[CeCl2(OH)(H2O)5]⁰(aq), dodecahedral, doublet / B3LYP-D4/C-PCM with 12 explicit outer waters / number of solute–H···OH₂ hydrogen bonds to the outer waters 10 / number of solute–outer water hydrogen bonds with the solute as acceptor 9